1. double perovskite Sr$_{2}$GdRuO$_{6}$: HSE06 calculated minimum direct band gap 2.36 eV
2. Ca$_{3}$Ge$_{4}$ (space group #176): HSE06 calculated minimum direct band gap 0.76 eV, calculated band gap with SOC 0.70 eV
3. Fr2Cu3ZrF12 (space group R-3m): HSE06 calculated minimum direct band gap 4.70 eV, calculated band gap with SOC 4.69 eV
4. K$_{2}$SbF$_{5}$ (space group #63): HSE06 calculated minimum direct band gap 6.23 eV, calculated band gap with SOC 6.05 eV, calculated minimum vertical band gap in the presence of SOC 6.20 eV